L12 ZrPt3 by GGA-PBEsol → density of states within about 0.2 eV of the Fermi level 0.162 states/eV per atom, mean Fermi velocity 3.804 10⁵ m/s, shear modulus (Hill average) 120.4 GPa, Young's modulus (Hill average) 311.8 GPa, elastic constant C11 381.3 GPa, elastic constant C12 188.9 GPa
tetragonal MgHgC4N4S4 (I-4, no. 82) by GGA-PBEsol (remark: without LO-TO splitting) → highest zone-center phonon 2158 cm-1
Ag2Al2S3O (Pc) by r²SCAN → volume 19.1 Å³/atom
tetragonal BaSe2S (P-42_1m, no. 113), uniaxial [100] strain of -3% by mBEEF → energy relative to the unstrained cell 2.044 meV/atom, uniaxial stress, positive in tension -0.731 GPa
monoclinic Sc2V2O7 (C2/m, no. 12) by GGA-PBEsol → volume 12.6 Å³/atom
ZrSi2C3 (Imm2), -1.2% biaxial strain in the (100) plane by HSE → computed smallest direct gap 1.037 eV, energy relative to the unstrained cell 5.385 meV/atom, mean in-plane stress, positive in tension -5.944 GPa
cubic Mo3Pb (Pm-3n, no. 223) by PET-OMat-S (machine-learned potential) → longitudinal speed of sound in a polycrystal 5.025 km/s, transverse speed of sound in a polycrystal 2.648 km/s, elastic Debye temperature 340.9 K
tetragonal Sc3Pt2Ga (P4/mmm, no. 123) by r²SCAN → volume 18.0 Å³/atom
Ag2GaBSe4 (I-4) by r2SCAN+D3(BJ) → computed band gap 1.41 eV
trigonal Sn2GeSi9 (P3m1, no. 156), uniaxial [0001] strain of -1.2% by r2SCAN-L → volume 22.2 Å³/atom
tetragonal Sr4CaO5 (I4/m, no. 87) by HSE → elastic constant C33 180.4 GPa, elastic constant C44 60.33 GPa, Poisson's ratio (Hill average) 0.234, longitudinal speed of sound in a polycrystal 6.131 km/s, transverse speed of sound in a polycrystal 3.615 km/s, elastic Debye temperature 468.8 K
tetragonal PdS (P4_2/mmc, no. 131) by GGA-PBEsol → shear modulus (Hill average) 20.20 GPa, Young's modulus (Hill average) 57.27 GPa, elastic constant C11 156.4 GPa, elastic constant C12 56.73 GPa, elastic constant C13 113.7 GPa, elastic constant C33 249.4 GPa